Calculated properties

CaPtAs2 (Cmcm, orthorhombic) by PBEsol -> mass density 7.776 g/cm^3, mean distance to the closest neighbouring atom 2.621 Å, a-axis length 4.280 Å, unit-cell edge length b 16.46 Å, unit-cell edge length c 4.668 Å, average nearest-neighbor distance at the 15-coordinate Ca site 3.330 Å
Co2CrS4 (I-42m, tetragonal) by r²SCAN+rVV10 (remark: doubtful) -> mass density 3.688 g/cm^3, mean distance to the closest neighbouring atom 2.168 Å, a-axis length 5.165 Å, unit-cell edge length c 10.06 Å, average nearest-neighbor distance at the 4-coordinate Co site 2.208 Å
PuCu2Si2 (I4/mmm, tetragonal) by PBEsol -> mass density 9.255 g/cm^3, mean distance to the closest neighbouring atom 2.484 Å, a-axis length 3.945 Å, unit-cell edge length c 9.852 Å, average nearest-neighbor distance at the 4-coordinate Cu site 2.359 Å
MgIn2Se2Te2 (C2, monoclinic) by HSE06 -> mass density 4.859 g/cm^3, mean distance to the closest neighbouring atom 2.658 Å, a-axis length 8.564 Å, unit-cell edge length b 12.02 Å, unit-cell edge length c 6.105 Å, ∠(a, c) of the conventional cell 133.5 deg
Al2GaPAs2 (Imm2, orthorhombic) by PBEsol -> mass density 3.836 g/cm^3, mean distance to the closest neighbouring atom 2.397 Å, a-axis length 3.960 Å, unit-cell edge length b 11.88 Å, unit-cell edge length c 5.603 Å, average nearest-neighbor distance at the 4-coordinate Al site 2.430 Å
Mo3TaC2N2 (R-3m, rhombohedral) by r2SCAN -> mass density 10.29 g/cm^3, mean distance to the closest neighbouring atom 2.149 Å, a-axis length 3.040 Å, unit-cell edge length c 31.52 Å, average nearest-neighbor distance at the 6-coordinate Mo site 2.193 Å
InBiSe2 (Cm, monoclinic) by r2SCAN -> mass density 6.980 g/cm^3, mean distance to the closest neighbouring atom 2.930 Å, a-axis length 15.02 Å, unit-cell edge length b 8.657 Å, unit-cell edge length c 7.489 Å, ∠(a, c) of the conventional cell 109.6 deg
Ru3Rh2NiAl2 (P4/mmm) by PBEsol -> mass density 9.949 g/cm^3, mean distance to the closest neighbouring atom 2.579 Å, a-axis length 2.719 Å, unit-cell edge length c 14.03 Å, average nearest-neighbor distance at the 12-coordinate Rh site 2.686 Å
Nb5Se4 (I4/m, tetragonal) by r2SCAN -> mass density 7.602 g/cm^3, mean distance to the closest neighbouring atom 2.640 Å, a-axis length 9.937 Å, unit-cell edge length c 3.453 Å, d_avg (Nb site to first-shell neighbours) 2.839 Å; vs observed: a = 9.871, c = 3.453 Å (Ti5Te4 type)
Ni2P (I4/mcm) by r2SCAN -> mass density 7.133 g/cm^3, mean distance to the closest neighbouring atom 2.277 Å, a-axis length 5.036 Å, average nearest-neighbor distance at the 10-coordinate P site 2.366 Å; vs observed: Ni2P (hexagonal, P-62m): density = 7.33 g/cm³ (theoretical density)
Ti3Co2NiSi3 (Amm2) by r2SCAN -> mass density 5.831 g/cm^3, mean distance to the closest neighbouring atom 2.399 Å, a-axis length 3.694 Å, unit-cell edge length b 10.35 Å, unit-cell edge length c 6.024 Å, average nearest-neighbor distance at the 12-coordinate Ni site 2.629 Å
Ru2HfGe2 (I4/mmm, tetragonal) by r2SCAN -> mass density 10.64 g/cm^3, mean distance to the closest neighbouring atom 2.539 Å, a-axis length 4.159 Å, unit-cell edge length c 9.492 Å, average nearest-neighbor distance at the 4-coordinate Ru site 2.393 Å